Q: What does r2SCAN give for an O atom (bonded to 3 In; 2.80 Å from the defect) at an O vacancy (charge +2; the missing O was bonded to 3 In and 1 Ga; nearest metals Ga at 2.2 Å, In at 2.2 Å, In at 2.3 Å, In at 2.6 Å and Ga at 3.4 Å) in InGaZnO4 in the amorphous phase (remark: not checked against measurements; a learned potential made the glass; without the cell's charged background, about 0.2 eV higher per unit of positive charge; with the core hole its sign may differ)?
A: The O 1s binding energy shift in the initial-state approximation, relative to the O mean in the pristine film is 0.08 eV and the initial-state ΔBE(O 1s) vs. the same atom without the defect is 0.36 eV.